* a-InGaZnO4 (cooling rate 270 K/ps), O atom (bonded to 2 In and 1 Ga at 1.89 to 2.22 Å), quenched sample no. 6, free of defects: LAK on r2SCAN geometries (remark: such values missed their lab check; a learned potential made the glass; the sign means little, as η is near 1) C_Q (e²qQ/h) of ¹⁷O 4.00 MHz